* dehydrated amorphous SiO₂ with strained, exposed Si sites and 1.4 free OH/nm², Br atom (in Br3Hf; bonded to Hf, and to Si of the surface) of reacted HfBr4 (split into Br3Hf (on O and Si) and Br (on Si)), coverage 0.69 per nm²: HSE06 ΔSCF on r2SCAN+rVV10 geometries (remark: its lab check passed, but had no case like this; one small patch, and a learned potential made the glass; the surface is metastable, as it has a lower form; other products may be lower) core-level Br 3d5/2 binding energy (from the vacuum level of the adsorbate-free surface, calibrated to one measured line) 75.92 eV
* CuAu (#123), anti-phase boundary on the (100) plane, with a shift of 1/2[011]: RPBE on r2SCAN geometries (remark: the same calculation in r2SCAN missed its lab check) fault energy 60.9 mJ/m²
* otherwise H-covered Ge(001)-2×1 under −1.5% in-plane strain, reaction Cl* + H* → HCl(g) (recombinative desorption) at the two atoms of one dimer (Ge-Cl and Ge-H), 2.48 nm² cell: HSE06-D3(BJ)//r2SCAN+rVV10 (remark: not checked against measurements) reaction energy (to the separated products) 2.08 eV, reaction energy (to the adsorbed products, before desorption) 1.75 eV, desorption energy of the gaseous product 0.33 eV
* alpha-Al₂O₃, interstitial Co (Coᵢ), in its lowest form at each charge: HSE06 hybrid DFT (remark: not checked against measurements) change in formation energy at a hydrostatic volume change of -1.5% (charge +3, Fermi level at the valence band top) 309 meV, change in formation energy at a hydrostatic volume change of +1.5% (charge +3, Fermi level at the valence band top) -300 meV, change in formation energy at -2% biaxial strain in the (001) plane (charge +3, Fermi level at the valence band top) 484 meV, change in formation energy at +2% biaxial strain in the (001) plane (charge +3, Fermi level at the valence band top) 205 meV, change in formation energy at -1% strain under uniaxial stress along [100] (charge +3, Fermi level at the valence band top) 85 meV, change in formation energy at +1% strain under uniaxial stress along [100] (charge +3, Fermi level at the valence band top) 36 meV
* CH₃NHC adsorbed on the Ni(111) surface: rev-vdW-DF2 shortest bond from adsorbate C to surface Ni 1.84 Å, longest C-N bond length within the adsorbate 1.46 Å, N-H bond length within the adsorbate 1.02 Å, C-H bond length within the adsorbate 1.10 Å
* Al adatom on Rh(111): optB88-vdW//rev-vdW-DF2 (remark: the same calculation in rev-vdW-DF2 missed its lab check) formation energy (against Al(s)) -1.18 eV
* the reaction MoO2Br2* → MoO2Br* + Br* on Si-terminated tetragonal MoSi2(112) precovered with 12.1 O per nm², 1.24 nm² cell: r2SCAN+rVV10//rev-vdW-DF2 (remark: the same calculation in rev-vdW-DF2 missed its lab check on clean surfaces' barriers; the surface itself rearranges; the layer rearranges into a higher form than its reference, and a lower one may exist; it may split as it lands; the layer has a lower arrangement that the search missed; may include a further rebuilding of the surface) activation barrier from the adsorbed reactant 1.99 eV
* low-density amorphous InGaZnO₄ (5.53 g/cm³), O atom (bonded to 1 In and 2 Ga; 3.13 Å from the defect) at an O vacancy (charge 0; the missing O was bonded to 3 In; nearest metals In at 1.8 Å, In at 2.3 Å, In at 2.3 Å, Ga at 3.6 Å and Zn at 3.6 Å): r2SCAN meta-GGA (remark: not checked against measurements; a learned potential made the glass; with the core hole its sign may differ) initial-state O 1s binding-energy shift (relative to its element's mean in the defect-free film) 0.27 eV, initial-state O 1s binding-energy shift (relative to the same atom without the defect) 0.10 eV
* gaseous WOS, name: oxosulfidotungsten: PBE0-D3(BJ)//ωB97X-D3(BJ) (remark: not checked against measurements) anion vertical detachment energy 2.70 eV
* penetration of atomic nitrogen into the silicon-terminated (011) surface of IrSi, axes b < a < c, 1.3 N atoms/nm², from its most stable site up to 2.15 Å deep to that 2.15 to 4.3 Å deep: BEEF-vdW + harmonic transition-state theory on rescaled rev-vdW-DF2 geometries and vibrations (remark: not checked against measurements; a whole plane shifted sideways, so it may depend on the slab's size) log10 of the rate constant in s⁻¹ (200 °C) 2.2, log10 of the rate constant in s⁻¹ (300 °C) 4.1, log10 of the rate constant in s⁻¹ (400 °C) 5.4
* hydrolysis of the Si–C bond of SiF₃-CH₃ (a low-k organosilicate cluster model) in aqueous solution, 1 further explicit water, in pure water, associative path: DLPNO-CCSD(T)/CBS//B3LYP-D4 plus ωB97M-V/SMD solvation (remark: this method missed its lab check) Gibbs energy of the reactant complex relative to the separated reactants (25 °C) 21.7 kJ/mol, Gibbs energy of the first transition state relative to the separated reactants (2 Si-O bonds form, 25 °C) 75.1 kJ/mol, Gibbs energy of the intermediate relative to the separated reactants (adduct, 25 °C) 73.0 kJ/mol, Gibbs energy of the second transition state relative to the separated reactants (Si-C breaks and H transfer, 25 °C) 197.7 kJ/mol, Gibbs energy of the product complex relative to the separated reactants (25 °C) -64.2 kJ/mol
* amorphous phase of In-Ga-Zn-O with 1:1:2 cation stoichiometry, Zn atom (neighbours O at 1.99, 2.08, 2.13 and 2.23 Å; H at 1.74 Å; nearest metal In at 3.02 Å; 1.74 Å from the defect) at an O vacancy holding one H (charge 0; as H on metal; the missing O was bonded to 1 In and 3 Zn; nearest metals Zn at 1.7 Å, In at 1.9 Å, Zn at 2.1 Å, Zn at 2.6 Å and Zn at 3.5 Å): HSE06 on r2SCAN geometries (remark: a learned potential made the glass; it may ionize in a larger cell; this form is never the stable one in HSE06) net s spin on the atom (in its PAW sphere) 0.016 electrons, net p spin on the atom (in its PAW sphere) 0.013 electrons, net d spin on the atom (in its PAW sphere) 0.004 electrons